Relaxed structures from a DFT study of Sr on Al's site in GaAlSb2 (P-4m2)

They can include metastable forms and reference structures, such as a clean host or a free molecule. Learned potentials proposed many of the starting structures, and made any amorphous part.

A periodic cell (Al23Ga24Sb48Sr, charge -1), relaxed in r2SCAN+rVV10:
96
Lattice="8.6766 0 -12.2576 4.3383 13.0149 -6.1288 8.6766 4.3383 12.2576" pbc="T T T"
Al 10.837 6.497 -15.309
Al 10.876 10.863 -15.318
Sb 10.854 8.685 -13.782
Sb 10.866 13.037 -13.787
Sb 15.194 13.111 -13.815
Ga 8.694 8.685 -12.251
Ga 13.072 12.97 -12.296
Ga 8.664 4.308 -12.231
Ga 12.997 8.681 -12.22
Sb 8.652 2.138 -10.758
Sb 8.7 6.511 -10.722
Sb 13.008 6.464 -10.748
Sb 8.683 10.877 -10.739
Sb 13.023 10.854 -10.718
Sb 17.358 15.162 -10.733
Al 6.525 6.523 -9.185
Al 10.863 6.694 -9.184
Al 15.192 10.845 -9.179
Al 6.512 10.856 -9.2
Al 10.862 10.995 -9.213
Sr 10.939 3.046 -8.825
Sb 6.496 4.325 -7.685
Sb 10.852 8.87 -7.651
Sb 6.516 13.017 -7.656
Sb 15.203 13.032 -7.655
Sb 10.884 13.121 -7.667
Sb 6.515 8.694 -7.645
Sb 15.17 8.686 -7.629
Sb 10.854 5.444 -6.846
Ga 8.719 12.984 -6.178
Ga 4.361 0.018 -6.14
Ga 4.352 4.351 -6.122
Ga 8.582 4.367 -6.052
Ga 4.353 8.7 -6.109
Ga 8.684 8.683 -6.115
Ga 13.006 8.698 -6.091
Ga 17.367 13.045 -6.124
Ga 13.038 13.06 -6.13
Ga 13.127 4.377 -6.028
Sb 8.691 2.144 -4.627
Sb 4.359 2.189 -4.601
Sb 4.327 6.532 -4.591
Sb 4.372 10.869 -4.589
Sb 8.679 10.854 -4.603
Sb 13.01 10.896 -4.601
Sb 17.35 10.874 -4.6
Sb 13.087 15.224 -4.599
Sb 17.392 15.222 -4.606
Sb 8.58 6.566 -4.513
Sb 13.123 6.571 -4.49
Al 2.187 2.174 -3.064
Al 10.849 2.191 -3.067
Al 6.535 2.253 -3.078
Al 10.846 6.53 -3.082
Al 10.842 10.867 -3.057
Al 15.178 10.906 -3.069
Al 10.883 15.164 -3.137
Al 15.238 15.226 -3.057
Al 6.446 6.631 -2.981
Al 15.271 6.59 -2.971
Al 6.524 10.928 -3.029
Sb 2.171 4.334 -1.502
Sb 6.545 4.418 -1.541
Sb 10.854 4.367 -1.531
Sb 15.196 4.357 -1.533
Sb 10.841 8.695 -1.52
Sb 6.485 8.783 -1.46
Sb 15.197 8.777 -1.491
Sb 10.831 13.038 -1.52
Sb 15.194 13.061 -1.509
Ga 4.394 4.26 -0.031
Ga 8.693 4.372 0.005
Ga 13.027 4.37 -0.013
Ga 8.678 8.707 0.021
Ga 13.011 8.709 0.006
Ga 8.627 12.982 -0.015
Ga 13.004 13.034 -0.013
Sb 4.426 2.1 1.444
Sb 8.653 6.54 1.542
Sb 12.972 6.536 1.52
Sb 13.027 10.881 1.534
Sb 13.016 15.199 1.521
Sb 8.7 10.861 1.564
Al 15.171 6.497 2.995
Al 6.481 6.519 3.078
Al 10.821 6.538 3.068
Al 10.869 10.871 3.091
Al 10.845 15.202 3.058
Sb 6.52 4.319 4.573
Sb 10.853 4.377 4.616
Sb 10.851 8.701 4.623
Sb 10.864 13.05 4.621
Ga 8.672 4.351 6.125
Ga 8.675 8.696 6.136
Sb 8.695 6.529 7.656
Ga 8.674 4.339 12.248

A periodic cell (Al11Ga12Sb24Sr, charge -1), relaxed in r2SCAN+rVV10:
48
Lattice="-4.3383 -8.6766 -6.1288 4.3383 -8.6766 6.1288 -8.6766 4.3383 6.1288" pbc="T T T"
Al -6.514 -6.461 -3.164
Sr -2.18 -7.312 -2.598
Sb -2.192 -13.162 -1.592
Sb -6.538 -8.613 -1.568
Sb -6.48 -4.317 -1.58
Sb -2.127 -4.375 -1.486
Sb -2.181 -9.787 -0.704
Ga -8.63 -4.224 -0.051
Ga -0.074 -17.261 0.013
Ga -4.341 -12.987 -0.009
Ga -0.051 -12.951 -0.022
Ga -8.706 -8.603 -0.035
Ga -4.31 -4.234 -0.028
Ga -0.007 -4.21 0.028
Ga -4.458 -8.663 0.076
Sb -0.02 -15.097 1.469
Sb -8.674 -6.419 1.474
Sb -4.344 -6.426 1.492
Sb 0.002 -6.433 1.483
Sb -8.674 -2.078 1.454
Sb -4.33 -2.097 1.521
Sb -4.465 -10.861 1.609
Sb 0.082 -10.853 1.607
Sb 0.008 -2.064 1.56
Al -2.186 -10.821 3.025
Al -10.829 -6.619 3.035
Al -6.516 -6.487 3.034
Al -2.163 -6.474 3.023
Al -6.532 -2.113 2.987
Al -6.615 -10.87 3.141
Al -2.169 -2.131 3.071
Sb -2.178 -8.641 4.546
Sb -6.516 -4.291 4.542
Sb -6.553 -13.029 4.65
Sb 2.152 -8.754 4.569
Sb -6.54 -8.64 4.585
Sb -2.169 -4.315 4.574
Sb -6.544 0.033 4.581
Ga -4.332 -8.617 6.077
Ga -0.017 -8.641 6.091
Ga -4.349 -4.294 6.09
Ga -8.588 -4.326 6.201
Sb -4.348 -6.462 7.617
Sb -0.042 -6.482 7.621
Sb -4.356 -2.126 7.604
Al -6.516 -2.297 9.14
Al -2.196 -6.471 9.179
Al -6.441 -6.616 9.252

A periodic cell (Al23Ga24Sb48Sr, charge -1), relaxed in r2SCAN+rVV10:
96
Lattice="8.6766 0 -12.2576 4.3383 13.0149 -6.1288 8.6766 4.3383 12.2576" pbc="T T T"
Al 10.867 10.83 -15.297
Sb 10.853 8.661 -13.759
Sb 10.83 13.036 -13.8
Ga 8.681 8.66 -12.233
Ga 13.022 8.673 -12.225
Ga 8.678 13.004 -12.243
Ga 12.918 12.99 -12.163
Sb 8.624 2.212 -10.773
Sb 8.696 6.501 -10.708
Sb 13.011 6.498 -10.724
Sb 8.656 10.835 -10.715
Sb 17.347 15.217 -10.739
Sb 12.906 10.803 -10.622
Al 6.524 6.489 -9.174
Al 10.858 6.461 -9.156
Al 6.495 10.849 -9.167
Al 15.185 10.833 -9.208
Al 15.186 15.164 -9.192
Al 10.767 10.745 -9.098
Sr 10.806 1.344 -8.721
Sb 10.863 4.302 -7.668
Sb 10.864 12.958 -7.655
Sb 6.525 4.317 -7.64
Sb 10.815 8.597 -7.578
Sb 6.506 8.67 -7.636
Sb 15.182 8.676 -7.644
Sb 6.503 13.015 -7.617
Sb 15.194 12.997 -7.649
Ga 4.372 4.297 -6.096
Ga 8.736 4.399 -6.145
Ga 12.978 4.394 -6.128
Ga 4.347 8.682 -6.101
Ga 8.649 8.671 -6.077
Ga 13.017 8.671 -6.107
Ga 13.024 13.01 -6.129
Ga 17.359 13.001 -6.121
Ga 8.717 13.101 -6.129
Sb 4.348 2.142 -4.566
Sb 8.688 2.21 -4.615
Sb 4.334 6.491 -4.6
Sb 8.661 6.516 -4.559
Sb 13.033 6.526 -4.565
Sb 17.354 10.838 -4.594
Sb 4.348 10.876 -4.596
Sb 8.681 10.897 -4.616
Sb 13.007 10.852 -4.597
Sb 13.07 15.176 -4.596
Sb 17.382 15.173 -4.591
Al 6.535 2.095 -3.064
Al 6.496 6.371 -3.055
Al 2.171 6.492 -3.052
Al 6.522 10.687 -3.073
Al 10.836 10.845 -3.053
Al 15.175 10.834 -3.067
Al 2.167 2.155 -3.04
Al 10.849 6.511 -3.046
Al 15.193 6.492 -3.033
Al 15.221 15.152 -3.047
Sb 6.519 4.246 -1.516
Sb 2.169 4.334 -1.507
Sb 10.847 4.327 -1.525
Sb 15.16 4.292 -1.539
Sb 6.5 8.511 -1.523
Sb 10.83 8.682 -1.503
Sb 15.17 8.681 -1.522
Sb 10.86 13.041 -1.547
Sb 15.191 12.99 -1.503
Sb 6.513 11.89 -0.71
Ga 4.358 4.328 -0.001
Ga 8.686 4.318 0.005
Ga 13.009 4.324 0.007
Ga 17.304 4.385 -0.003
Ga 8.663 8.672 0.032
Ga 13.004 8.672 0.008
Ga 17.331 8.686 -0.007
Ga 13.011 13.007 0.008
Ga 8.777 12.987 0.09
Sb 4.354 2.219 1.528
Sb 8.657 6.489 1.535
Sb 12.961 6.502 1.525
Sb 13.037 10.839 1.54
Sb 13.01 15.175 1.539
Sb 8.785 10.807 1.639
Al 6.528 2.189 3.005
Al 15.159 6.519 3.003
Al 6.494 6.493 3.081
Al 10.816 6.464 3.077
Al 10.83 15.139 3.058
Al 10.934 10.768 3.162
Sb 6.494 4.326 4.617
Sb 10.841 4.304 4.63
Sb 10.861 12.987 4.631
Sb 10.874 8.601 4.667
Ga 8.659 4.324 6.137
Ga 8.673 8.659 6.144
Sb 8.677 6.495 7.671

A periodic cell (Al23Ga24Sb48Sr, atomic moments summing to 0.5 μB), relaxed in r2SCAN+rVV10:
96
Lattice="8.6766 0 -12.2576 4.3383 13.0149 -6.1288 8.6766 4.3383 12.2576" pbc="T T T"
Al 10.857 10.83 -15.324
Sb 10.86 8.66 -13.786
Sb 10.872 13.013 -13.799
Ga 8.694 8.662 -12.268
Ga 13.048 12.928 -12.277
Ga 8.701 13.006 -12.279
Ga 12.996 8.699 -12.22
Sb 8.605 2.107 -10.878
Sb 8.676 6.48 -10.753
Sb 13.045 6.475 -10.78
Sb 8.682 10.843 -10.745
Sb 12.982 10.842 -10.653
Sb 17.341 15.125 -10.748
Al 10.873 6.621 -9.294
Al 6.527 6.502 -9.187
Al 6.521 10.838 -9.196
Al 15.186 10.828 -9.162
Al 10.807 10.936 -9.156
Al 15.193 15.172 -9.186
Sr 10.484 2.64 -8.463
Sb 6.541 4.304 -7.683
Sb 6.525 13.003 -7.655
Sb 6.514 8.67 -7.648
Sb 10.856 8.739 -7.644
Sb 15.187 8.655 -7.631
Sb 15.182 13.009 -7.642
Sb 10.826 13.084 -7.613
Sb 10.903 5.312 -7.004
Ga 4.369 4.305 -6.123
Ga 4.341 8.665 -6.126
Ga 8.674 8.68 -6.117
Ga 13.027 8.681 -6.099
Ga 13.009 13.029 -6.127
Ga 17.354 13.011 -6.126
Ga 8.658 13.101 -6.069
Ga 8.588 4.444 -5.989
Ga 13.164 4.359 -6.012
Sb 4.366 2.148 -4.605
Sb 8.723 2.141 -4.648
Sb 4.34 6.492 -4.611
Sb 4.341 10.828 -4.612
Sb 17.353 10.85 -4.6
Sb 8.698 10.862 -4.627
Sb 13.003 10.869 -4.605
Sb 13.019 15.181 -4.587
Sb 17.359 15.179 -4.6
Sb 8.585 6.597 -4.461
Sb 13.088 6.557 -4.493
Al 2.192 2.156 -3.063
Al 6.54 2.172 -3.093
Al 2.173 6.479 -3.068
Al 6.523 10.73 -3.107
Al 10.842 10.836 -3.055
Al 15.172 10.858 -3.084
Al 10.805 15.155 -3.113
Al 15.19 15.176 -3.062
Al 6.42 6.503 -2.956
Al 10.845 6.503 -3.037
Al 15.26 6.53 -2.986
Sb 15.16 4.296 -1.555
Sb 2.181 4.323 -1.517
Sb 6.502 4.296 -1.509
Sb 10.838 4.324 -1.517
Sb 6.481 8.665 -1.459
Sb 10.838 8.676 -1.503
Sb 15.169 8.726 -1.517
Sb 6.564 12.748 -1.456
Sb 10.852 13.008 -1.518
Sb 15.194 13.013 -1.52
Ga 4.346 4.228 0.026
Ga 8.669 4.314 0.004
Ga 13.013 4.326 -0.002
Ga 17.332 8.641 -0.034
Ga 8.673 8.669 0.026
Ga 13.008 8.675 0.012
Ga 8.703 12.906 0.027
Ga 13.021 13.004 -0.006
Sb 8.657 6.491 1.529
Sb 12.967 6.505 1.521
Sb 13.032 10.849 1.539
Sb 13.025 15.172 1.525
Sb 8.71 10.801 1.608
Sb 4.205 2.18 1.656
Al 15.182 6.471 2.968
Al 10.84 15.147 3.038
Al 6.495 6.494 3.071
Al 10.819 6.489 3.066
Al 10.887 10.811 3.11
Sb 6.534 4.31 4.591
Sb 10.854 4.33 4.611
Sb 10.865 8.644 4.631
Sb 10.848 13.002 4.613
Ga 8.687 4.326 6.134
Ga 8.685 8.669 6.146
Ga 12.993 17.287 6.063
Sb 8.698 6.5 7.661

A periodic cell (Al23Ga24Sb48Sr, atomic moments summing to 0.5 μB), relaxed in r2SCAN+rVV10:
96
Lattice="8.6766 0 -12.2576 4.3383 13.0149 -6.1288 8.6766 4.3383 12.2576" pbc="T T T"
Al 10.843 6.5 -15.311
Al 10.876 10.847 -15.309
Sb 10.846 8.678 -13.773
Sb 10.839 13.027 -13.783
Sb 15.13 12.74 -13.691
Ga 8.677 8.69 -12.253
Ga 8.717 0.085 -12.168
Ga 8.705 4.281 -12.183
Ga 13.007 8.676 -12.243
Ga 12.98 12.931 -12.232
Sb 13.056 6.471 -10.775
Sb 17.34 15.184 -10.756
Sb 8.677 6.521 -10.738
Sb 13.004 10.806 -10.673
Sb 8.668 10.865 -10.727
Sb 8.847 2.203 -10.582
Al 10.875 6.666 -9.288
Al 6.573 2.162 -9.245
Al 6.52 6.525 -9.182
Al 15.194 10.847 -9.167
Al 10.835 10.909 -9.19
Sr 11.259 2.606 -8.422
Sb 6.486 4.334 -7.67
Sb 10.89 13.045 -7.655
Sb 6.507 8.691 -7.644
Sb 15.194 8.676 -7.633
Sb 10.864 8.764 -7.627
Sb 6.501 13.02 -7.643
Sb 15.201 13.027 -7.642
Sb 10.803 5.293 -7.039
Ga 8.708 12.995 -6.184
Ga 4.339 0.009 -6.128
Ga 4.347 4.345 -6.107
Ga 4.336 8.708 -6.124
Ga 8.677 8.681 -6.121
Ga 13.041 8.716 -6.098
Ga 13.04 13.045 -6.114
Ga 17.367 13.026 -6.118
Ga 8.538 4.383 -6.015
Ga 13.116 4.46 -5.986
Sb 8.703 2.138 -4.618
Sb 4.356 2.176 -4.596
Sb 4.327 6.534 -4.601
Sb 4.359 10.868 -4.598
Sb 8.701 10.853 -4.621
Sb 13.029 10.886 -4.579
Sb 17.356 10.86 -4.596
Sb 13.077 15.215 -4.589
Sb 17.391 15.198 -4.595
Sb 8.625 6.58 -4.506
Sb 13.101 6.621 -4.467
Al 2.188 2.168 -3.057
Al 6.531 2.175 -3.076
Al 10.856 2.184 -3.053
Al 6.531 10.734 -3.09
Al 10.848 10.853 -3.056
Al 15.232 15.199 -3.053
Al 6.455 6.526 -3.01
Al 10.852 6.532 -3.031
Al 15.274 6.555 -2.959
Al 15.201 10.861 -3.041
Sb 6.561 4.343 -1.552
Sb 2.169 4.338 -1.512
Sb 10.873 4.354 -1.513
Sb 15.233 4.353 -1.478
Sb 6.508 8.653 -1.471
Sb 10.852 8.701 -1.493
Sb 15.226 8.728 -1.455
Sb 10.817 13.037 -1.536
Sb 15.179 13.038 -1.511
Ga 4.391 4.289 -0.065
Ga 8.701 4.353 0.004
Ga 13.044 4.353 0.012
Ga 8.685 8.685 0.032
Ga 13.027 8.682 0.022
Ga 8.642 12.937 0.005
Ga 12.988 13.02 -0.012
Sb 4.402 2.138 1.399
Sb 8.687 6.515 1.546
Sb 13.027 6.518 1.546
Sb 13.026 10.865 1.533
Sb 13.005 15.187 1.52
Sb 8.71 10.834 1.591
Al 6.512 2.152 2.968
Al 6.509 6.512 3.073
Al 10.859 6.513 3.079
Al 10.884 10.842 3.105
Al 10.846 15.214 3.068
Al 15.172 15.197 3.069
Sb 6.486 4.319 4.577
Sb 10.839 4.351 4.621
Sb 10.857 8.676 4.635
Sb 10.848 13.037 4.606
Ga 8.655 4.335 6.128
Ga 8.684 8.678 6.15
Sb 8.692 6.509 7.662

A periodic cell (Al11Ga12Sb24Sr, atomic moments summing to 0.5 μB), relaxed in r2SCAN+rVV10 with forces of up to 0.10 eV/Å left:
48
Lattice="-4.3383 -8.6766 -6.1288 4.3383 -8.6766 6.1288 -8.6766 4.3383 6.1288" pbc="T T T"
Al -6.488 -6.558 -3.18
Sr -2.019 -5.797 -2.606
Sb -6.508 -8.675 -1.551
Sb -6.492 -4.395 -1.619
Sb -2.165 -12.987 -1.54
Sb -2.15 -8.705 -1.483
Sb -2.177 -3.335 -0.797
Ga -8.643 -4.452 -0.101
Ga -0.023 -13.115 -0.003
Ga -0.014 -8.767 0.016
Ga -4.331 -8.733 -0.025
Ga -4.47 -4.32 0.092
Sb -8.633 -2.306 1.374
Sb 0.036 -15.26 1.504
Sb -4.361 -10.881 1.516
Sb -0.001 -10.929 1.528
Sb -8.652 -6.574 1.476
Sb -4.322 -6.555 1.509
Sb 0.011 -6.541 1.493
Sb -4.393 -2.107 1.605
Sb 0.101 -2.094 1.631
Al -6.529 -10.885 3.042
Al -2.179 -10.863 3.037
Al -6.505 -6.561 3.043
Al -2.146 -6.505 3.032
Al -6.6 -2.211 3.046
Al -10.738 -6.458 3.111
Al -2.152 -2.165 3.061
Sb -2.147 -8.681 4.541
Sb -6.518 -13.07 4.555
Sb -6.522 -8.728 4.585
Sb 2.174 -8.576 4.582
Sb -6.541 -4.39 4.579
Sb -2.176 -4.35 4.575
Sb -6.537 -0.018 4.566
Ga -4.304 -8.801 6.055
Ga -0.01 -8.676 6.11
Ga -4.361 -4.406 6.085
Ga -0.005 -4.348 6.096
Ga -4.346 -0.06 6.082
Ga -8.558 0.062 6.254
Sb -4.349 -6.603 7.585
Sb -0.027 -6.514 7.62
Sb -4.343 -2.229 7.604
Al -2.201 -6.539 9.142
Al -6.501 -6.399 9.134
Al -6.496 -2.088 9.148
Ga -4.329 -4.356 12.231

A periodic cell (Al23Ga24Sb48Sr, atomic moments summing to 0.5 μB), relaxed in r2SCAN+rVV10:
96
Lattice="8.6766 0 -12.2576 4.3383 13.0149 -6.1288 8.6766 4.3383 12.2576" pbc="T T T"
Al 10.876 10.843 -15.316
Sb 10.855 8.667 -13.782
Sb 10.861 13.017 -13.783
Sb 15.183 12.985 -13.775
Ga 8.694 8.67 -12.255
Ga 13.048 12.945 -12.277
Ga 8.692 13.013 -12.267
Ga 8.668 4.289 -12.244
Ga 13.001 8.662 -12.233
Sb 8.653 2.132 -10.764
Sb 8.692 6.492 -10.727
Sb 13.02 6.459 -10.739
Sb 13.023 10.825 -10.712
Sb 8.679 10.851 -10.74
Sb 17.346 15.146 -10.739
Al 6.524 6.515 -9.185
Al 10.854 6.698 -9.205
Al 15.19 10.836 -9.173
Al 10.856 10.94 -9.219
Sr 10.992 2.85 -8.828
Sb 6.492 4.317 -7.684
Sb 6.509 13.002 -7.659
Sb 10.88 13.063 -7.662
Sb 6.509 8.681 -7.644
Sb 15.185 8.672 -7.63
Sb 10.851 8.836 -7.623
Sb 15.196 13.016 -7.643
Sb 10.826 5.267 -6.955
Ga 8.707 12.959 -6.185
Ga 4.348 4.327 -6.12
Ga 4.343 8.682 -6.115
Ga 8.671 8.695 -6.117
Ga 13.026 8.71 -6.102
Ga 13.03 13.043 -6.123
Ga 17.365 13.016 -6.121
Ga 8.537 4.337 -6.017
Ga 13.139 4.386 -5.983
Sb 8.692 2.119 -4.604
Sb 4.358 2.165 -4.603
Sb 4.338 6.509 -4.604
Sb 8.678 10.846 -4.592
Sb 4.364 10.85 -4.597
Sb 13.017 10.885 -4.592
Sb 17.358 10.851 -4.599
Sb 13.079 15.202 -4.582
Sb 17.387 15.187 -4.596
Sb 8.643 6.563 -4.534
Sb 13.094 6.596 -4.487
Al 2.19 2.159 -3.064
Al 6.522 2.2 -3.067
Al 10.853 2.173 -3.053
Al 2.173 6.488 -3.058
Al 10.845 10.848 -3.055
Al 15.188 10.874 -3.066
Al 10.874 15.148 -3.118
Al 10.856 6.518 -3.032
Al 15.266 6.548 -2.976
Al 6.467 6.561 -3.015
Al 6.514 10.847 -3.036
Al 15.235 15.19 -3.046
Sb 2.17 4.326 -1.515
Sb 10.857 4.342 -1.511
Sb 15.186 4.325 -1.526
Sb 6.554 4.379 -1.546
Sb 6.497 8.702 -1.478
Sb 10.839 8.691 -1.498
Sb 15.188 8.741 -1.496
Sb 10.83 13.015 -1.513
Sb 15.191 13.026 -1.503
Ga 4.384 4.282 -0.048
Ga 8.69 4.343 0.017
Ga 13.028 4.339 0.01
Ga 8.672 8.683 0.03
Ga 13.013 8.678 0.018
Ga 8.637 12.941 -0.004
Ga 13.004 13.009 -0.005
Sb 4.477 2.105 1.388
Sb 8.661 6.513 1.543
Sb 12.977 6.51 1.534
Sb 13.027 10.853 1.538
Sb 13.011 15.176 1.524
Sb 8.703 10.833 1.581
Al 15.184 6.477 3.004
Al 6.492 6.507 3.081
Al 10.824 6.507 3.079
Al 10.875 10.837 3.099
Al 10.84 15.176 3.058
Al 15.186 15.18 3.058
Sb 6.505 4.315 4.585
Sb 10.846 4.345 4.621
Sb 10.853 8.671 4.63
Sb 10.855 13.02 4.618
Ga 8.669 4.326 6.134
Ga 8.681 8.671 6.145
Ga 13.013 17.341 6.12
Sb 8.693 6.503 7.66

A periodic cell (Al11Ga12Sb24Sr, net moment 1 μB), relaxed in HSE06 with forces of up to 0.12 eV/Å left:
48
Lattice="-4.3383 -8.6766 -6.1288 4.3383 -8.6766 6.1288 -8.6766 4.3383 6.1288" pbc="T T T"
Al -6.478 -6.532 -3.186
Sr -2.057 -6.061 -2.311
Sb -6.499 -8.673 -1.585
Sb -6.526 -4.385 -1.603
Sb -2.157 -13.082 -1.543
Sb -2.165 -8.975 -1.44
Sb -2.172 -3.349 -0.89
Ga -4.359 -8.78 -0.013
Ga -8.671 -4.349 -0.045
Ga -4.473 -4.29 0.07
Sb -8.722 -2.201 1.449
Sb -4.372 -10.913 1.542
Sb 0.002 -10.932 1.526
Sb -4.31 -6.553 1.465
Sb -8.639 -6.543 1.453
Sb -0.001 -6.539 1.451
Sb 0.095 -15.212 1.568
Sb -4.385 -2.113 1.597
Sb 0.085 -2.086 1.612
Al -2.173 -10.865 3.04
Al -10.744 -6.609 3.049
Al -6.495 -6.543 3.015
Al -2.147 -6.512 3.011
Al -6.606 -2.177 3.016
Al -2.15 -2.175 3.046
Al -6.545 -10.883 3.053
Sb -2.148 -8.677 4.53
Sb -6.533 -4.364 4.543
Sb -6.526 -13.047 4.579
Sb -6.514 -8.704 4.561
Sb 2.182 -8.622 4.571
Sb -2.169 -4.355 4.55
Sb -6.536 -0.004 4.552
Ga -8.668 -12.978 6.138
Ga -8.675 -8.778 6.123
Ga -4.309 -8.752 6.055
Ga -0.007 -8.685 6.096
Ga -8.671 -4.452 6.129
Ga -4.354 -4.364 6.057
Ga -0.008 -4.363 6.091
Ga -4.334 -0.026 6.055
Ga -8.562 0.094 6.233
Sb -4.315 -6.551 7.559
Sb -0.026 -6.523 7.623
Sb -4.339 -2.194 7.583
Al -6.474 -6.433 9.075
Al -6.5 -2.153 9.116
Al -2.194 -6.51 9.152

A periodic cell (Al11Ga12Sb24Sr, charge -1), relaxed in HSE06 with forces of up to 0.10 eV/Å left:
48
Lattice="-4.3383 -8.6766 -6.1288 4.3383 -8.6766 6.1288 -8.6766 4.3383 6.1288" pbc="T T T"
Al -6.493 -6.587 -3.193
Sr -2.089 -5.679 -2.671
Sb -2.166 -12.919 -1.566
Sb -6.484 -8.701 -1.562
Sb -6.489 -4.435 -1.625
Sb -2.123 -8.587 -1.492
Sb -2.16 -3.24 -0.727
Ga -8.64 -4.445 -0.092
Ga -0.037 -13.143 -0.015
Ga -4.297 -8.773 -0.028
Ga -0.012 -8.787 0.037
Ga -4.429 -4.362 0.061
Sb -8.656 -2.3 1.396
Sb 0.016 -15.292 1.476
Sb 0.017 -10.962 1.529
Sb -4.354 -10.919 1.521
Sb -8.667 -6.568 1.49
Sb -4.334 -6.586 1.496
Sb 0.031 -6.559 1.508
Sb -4.41 -2.178 1.608
Sb 0.108 -2.133 1.625
Al -6.526 -10.897 3.046
Al -2.164 -10.898 3.042
Al -6.507 -6.559 3.04
Al -2.151 -6.521 3.02
Al -6.603 -2.198 3.047
Al -2.156 -2.19 3.036
Al -10.756 -6.366 3.136
Sb -2.134 -8.697 4.527
Sb 2.172 -8.55 4.532
Sb -6.524 -13.076 4.561
Sb -6.526 -8.729 4.576
Sb -6.549 -4.386 4.575
Sb -2.179 -4.365 4.571
Sb -6.539 -0.029 4.574
Ga -4.297 -8.809 6.051
Ga 0.011 -8.739 6.103
Ga -4.366 -4.407 6.082
Ga 0 -4.385 6.095
Ga -4.33 -0.057 6.076
Ga -8.701 4.275 6.091
Ga -8.584 0.023 6.237
Sb -4.354 -6.611 7.582
Sb -0.037 -6.561 7.613
Sb -4.34 -2.223 7.604
Al -2.205 -6.547 9.147
Al -6.491 -6.394 9.158
Al -6.491 -2.044 9.164

A periodic cell (Al11Ga12Sb24Sr, charge +1), relaxed in HSE06:
48
Lattice="-4.3383 -8.6766 -6.1288 4.3383 -8.6766 6.1288 -8.6766 4.3383 6.1288" pbc="T T T"
Al -6.473 -6.485 -3.174
Sr -2.063 -6.353 -1.955
Sb -6.512 -8.655 -1.61
Sb -6.555 -4.348 -1.572
Sb -2.143 -13.167 -1.499
Sb -2.19 -9.314 -1.373
Sb -2.177 -3.424 -1.14
Ga -4.403 -8.771 -0.022
Ga -8.69 -4.269 0.01
Ga -4.451 -4.202 0.023
Sb -8.6 -6.536 1.413
Sb -4.279 -6.504 1.412
Sb -0.041 -6.518 1.392
Sb -4.373 -10.899 1.548
Sb -0.026 -10.906 1.52
Sb -8.827 -2.162 1.575
Sb -4.373 -2.088 1.599
Sb 0.066 -2.086 1.581
Sb 0.17 -15.175 1.687
Al -10.733 -6.768 2.922
Al -6.471 -6.539 2.987
Al -2.152 -6.52 3.007
Al -6.613 -2.161 2.993
Al -2.141 -2.161 3.039
Al -6.554 -10.866 3.057
Al -2.186 -10.839 3.06
Sb -6.51 -4.355 4.505
Sb -2.155 -4.346 4.52
Sb -6.534 0.006 4.536
Sb -6.515 -13.014 4.598
Sb -6.5 -8.687 4.56
Sb -2.176 -8.665 4.562
Sb 2.189 -8.635 4.657
Ga -4.333 -4.34 6.021
Ga -4.34 -0.02 6.032
Ga -4.336 -8.761 6.103
Ga -0.037 -8.656 6.121
Ga -8.651 -4.461 6.079
Ga -0.023 -4.35 6.094
Ga -8.617 -12.91 6.194
Ga -8.627 -8.784 6.156
Ga -8.599 0.149 6.16
Sb -4.274 -6.508 7.529
Sb -0.026 -6.492 7.644
Sb -4.335 -2.187 7.568
Al -6.456 -6.35 8.961
Al -6.512 -2.211 9.065
Al -2.192 -6.48 9.173

A periodic cell (Al11Ga12Sb24Sr, net moment 1 μB), relaxed in DD-RSH-CAM:
48
Lattice="-4.3383 -8.6766 -6.1288 4.3383 -8.6766 6.1288 -8.6766 4.3383 6.1288" pbc="T T T"
Al -6.473 -6.533 -3.193
Sr -2.056 -6.05 -2.284
Sb -6.5 -8.67 -1.595
Sb -6.526 -4.389 -1.612
Sb -2.156 -13.083 -1.547
Sb -2.166 -8.975 -1.453
Sb -2.173 -3.328 -0.88
Ga 0.005 -17.315 0.01
Ga -4.36 -8.779 -0.017
Ga -8.672 -4.346 -0.045
Ga -4.473 -4.293 0.067
Sb -4.372 -10.912 1.548
Sb 0 -10.935 1.532
Sb -4.309 -6.555 1.469
Sb -8.635 -6.543 1.455
Sb -0.003 -6.54 1.451
Sb -8.741 -2.203 1.466
Sb 0.116 -15.216 1.588
Sb -4.389 -2.116 1.605
Sb 0.087 -2.084 1.619
Al -2.174 -10.865 3.041
Al -10.74 -6.613 3.044
Al -6.493 -6.543 3.014
Al -2.146 -6.511 3.01
Al -6.613 -2.177 3.013
Al -2.15 -2.174 3.042
Al -6.546 -10.882 3.055
Sb -2.147 -8.676 4.525
Sb -6.534 -4.363 4.536
Sb -2.169 -4.353 4.543
Sb -6.537 -0.006 4.543
Sb -6.528 -13.048 4.574
Sb -6.515 -8.702 4.557
Sb 2.183 -8.617 4.558
Ga -8.674 -8.785 6.127
Ga -4.309 -8.757 6.056
Ga -0.002 -8.69 6.094
Ga -8.672 -4.453 6.127
Ga -4.354 -4.365 6.056
Ga -0.008 -4.364 6.092
Ga -4.335 -0.027 6.052
Ga -8.561 0.095 6.232
Sb -4.316 -6.553 7.561
Sb -0.026 -6.526 7.628
Sb -4.338 -2.194 7.588
Al -6.473 -6.436 9.074
Al -6.502 -2.149 9.111
Al -2.195 -6.51 9.151
